one In adatom at the triangular-microfaceted B step of the Pd(111) surface; transition-state theory on r2SCAN+rVV10 with PBEsol's prefactor (remark: this method missed its lab check on barriers; the slab's magnetism may be an artefact; the prefactor is assumed, and may be tenfold off); exchange rate per path for step descent at 25 °C: 5.7e+06 s⁻¹; exchange rate per path for step descent at 100 °C: 6.9e+07 s⁻¹; exchange rate per path for step descent at 250 °C: 1.2e+09 s⁻¹; exchange rate per path for step descent at 400 °C: 5.7e+09 s⁻¹
isolated Zr adatom at the A step of stepped Ni(111) (square microfacet); transition-state theory on RPBE (remark: the same calculation in r2SCAN+rVV10 missed its lab check on barriers; the prefactor is assumed, and may be tenfold off); exchange rate per path for step descent at 25 °C: 8.8e+09 s⁻¹; exchange rate per path for step descent at 100 °C: 2.7e+10 s⁻¹; exchange rate per path for step descent at 250 °C: 9.3e+10 s⁻¹
a single Sn adatom at a close-packed step of fcc Co(100); transition-state theory on r2SCAN+rVV10 with RPBE's prefactor (remark: this method missed its lab check on barriers; the prefactor is assumed, and may be tenfold off); exchange rate per path for step descent at 25 °C: 0.18 s⁻¹; exchange rate per path for step descent at 100 °C: 74 s⁻¹; exchange rate per path for step descent at 250 °C: 72000 s⁻¹; exchange rate per path for step descent at 400 °C: 3.3e+06 s⁻¹
one Mg adatom at the triangular-microfaceted B step of the Cu(111) surface; transition-state theory on PBEsol with r2SCAN+rVV10's prefactor (remark: the same calculation in r2SCAN+rVV10 missed its lab check on barriers; the prefactor is assumed, and may be tenfold off); exchange rate per path for step descent at 25 °C: 1.1e+07 s⁻¹; exchange rate per path for step descent at 100 °C: 1.3e+08 s⁻¹; exchange rate per path for step descent at 250 °C: 2e+09 s⁻¹; exchange rate per path for step descent at 400 °C: 9.3e+09 s⁻¹